Simulation summary

When a (10-10)-oriented surface of SrNiCu2 (R-3m, No. 166) (3.6 Å film) is calculated with PET-OMat-S (machine-learned potential), the surface energy is 1.19 J/m².

We ran SevenNet-l3i5 (machine-learned potential) on a (100)-oriented surface of Ta5Pd (Cmmm, No. 65) (9.2 Å film) and found that its surface energy is 1.62 J/m².

We ran HSEsol on the (11-20) surface of LaRhGe (P63/mmc) (6.4 Å film) (remark: doubtful: it includes the strain energy of another functional's geometry) and found that its surface energy is 1.45 J/m².

When a (100)-oriented surface of MgGa2SiN4 (I-42m, No. 121) (9.1 Å film) is calculated with PBEsol+D3(BJ) (remark: doubtful: it includes the strain energy of another functional's geometry), the surface energy is 3.82 J/m².

When a (11-20)-oriented surface of Mg2Zn3Se2Te3 (R3m, No. 160) (4.3 Å film) is calculated with HSE06, the surface energy is 0.24 J/m².

When a (110)-oriented surface of CaLaYAg (P4mm, No. 99) (5.1 Å film) is calculated with optB88-vdW (remark: doubtful: it includes the strain energy of another functional's geometry), the surface energy is 0.80 J/m².

When a (100)-oriented surface of Rh2Pd13 (P-1, No. 2) (9.0 Å film) is calculated with HISS (remark: doubtful: it includes the strain energy of another functional's geometry), the surface energy is 1.62 J/m².

When a (110)-oriented surface of GaGe2Bi (I-42d, No. 122) (8.5 Å film) is calculated with WC (remark: doubtful: it includes the strain energy of another functional's geometry), the surface energy is 0.66 J/m².

We ran HSE06 on a (11-20)-oriented surface of ZnGa4As4S (R3m, No. 160) (7.9 Å film) and found that its surface energy is 0.61 J/m².

We ran LDA on the (100) surface of CuAuSn (I4/mmm) (4.1 Å film) and found that its surface energy is 1.37 J/m².

When a (11-20)-oriented surface of Mg2Pb3S4Se (R-3m, No. 166) (6.0 Å film) is calculated with PET-MAD-S 1.6 (machine-learned potential), the surface energy is 0.63 J/m².

We ran r2SCAN on a (10-10)-oriented surface of PdPtSb2 (P-3m1, No. 164) (3.6 Å film) and found that its surface energy is 0.68 J/m².

When a (010)-oriented surface of AlCu (P21/m, No. 11) (6.0 Å film) is calculated with r2SCAN, the surface energy is 1.48 J/m².

We ran SevenNet-0 (machine-learned potential) on a (110)-oriented surface of Zr3ZnO (Cmcm, No. 63) (9.7 Å film) and found that its surface energy is 1.04 J/m².

When a (100)-oriented surface of Ag5F4Br (I4/m, No. 87) (11.7 Å film) is calculated with BEEF-vdW (remark: doubtful: it includes the strain energy of another functional's geometry), the surface energy is 0.28 J/m².

We ran MS-PBEl on a (11-20)-oriented surface of Au2AgInSb (P3m1, No. 156) (8.6 Å film) (remark: doubtful: it includes the strain energy of another functional's geometry) and found that its surface energy is 0.49 J/m².

When a (100)-oriented surface of Ru3Ga2Al (Cmmm, No. 65) (6.3 Å film) is calculated with r2SCAN, the surface energy is 2.06 J/m².

When a (100)-oriented surface of Zr2TaGe2 (P4/mbm, No. 127) (10.4 Å film) is calculated with r²SCAN+SOC (remark: doubtful: it includes the strain energy of another functional's geometry), the surface energy is 2.46 J/m².

We ran MS1 on a (100)-oriented surface of In2Ga2AlN5 (C2, No. 5) (14.8 Å film) (remark: doubtful: it includes the strain energy of another functional's geometry) and found that its surface energy is 2.75 J/m².

We ran WC on a (100)-oriented surface of BeZnS2 (Pna21, No. 33) (15.5 Å film) (remark: doubtful: it includes the strain energy of another functional's geometry) and found that its surface energy is 0.67 J/m².

When the (100) surface of SrMgAg (P4/nmm) (11.3 Å film) is calculated with TM (remark: doubtful: it includes the strain energy of another functional's geometry), the surface energy is 0.76 J/m².

When a (10-10)-oriented surface of Hf2Mn3Ga (P63/mmc, No. 194) (4.2 Å film) is calculated with PBEsol, the surface energy is 2.68 J/m².

When a (110)-oriented surface of cadmium polonide (F-43m, No. 216) (9.5 Å film) is calculated with PBEsol, the surface energy is 0.21 J/m².

We ran PBEsol on a (010)-oriented surface of Al2AsSb (R-3m, No. 166) (5.7 Å film) and found that its surface energy is 0.89 J/m².

When the (10-11) surface of Ba4Zn2In (R-3m) (4.9 Å film) is calculated with BEEF-vdW (remark: doubtful: it includes the strain energy of another functional's geometry), the surface energy is 0.39 J/m².

When a (001)-oriented surface of CaCuBi (P4/nmm, No. 129) (13.8 Å film) is calculated with HSE06 (remark: doubtful: it includes the strain energy of another functional's geometry), the surface energy is 0.36 J/m².

We ran r2SCAN on the (001) surface of CoPd2Ni5 (Immm) (7.5 Å film) and found that its surface energy is 2.11 J/m².

We ran PBEsol on the (110) surface of PtAu5Ag4 (P4/mmm) (8.1 Å film) and found that its surface energy is 1.30 J/m².

We ran LDA on a (010)-oriented surface of CdHg2Se3 (Cc, No. 9) (13.0 Å film) (remark: doubtful: it includes the strain energy of another functional's geometry) and found that its surface energy is 0.43 J/m².

We ran SOGGA on the (110) surface of NiAl4 (I4/mmm) (7.8 Å film) and found that its surface energy is 1.59 J/m².

When a (010)-oriented surface of Ga5PAs2Sb2 (Cm, No. 8) (6.1 Å film) is calculated with PBEsol+D3(BJ) (remark: doubtful: it includes the strain energy of another functional's geometry), the surface energy is 0.96 J/m².

We ran SevenNet-l3i5 (machine-learned potential) on a (101)-oriented surface of VMo4Si3 (I4/mcm, No. 140) (8.6 Å film) and found that its surface energy is 2.27 J/m².